Calculations on K2MgZnF6 in Fm-3m with WC (remark: doubtful: it includes the strain energy of another functional's geometry) yield a mixing energy relative to KZnF3 and KMgF3 in the Pm-3m structure of 1.576 meV atom⁻¹.